First-principles data

When the (100) surface of NaMo2(PO4)3 in C2 (on: anion) is calculated with r²SCAN+U, the H adsorption energy at an anion site is -1.51 eV.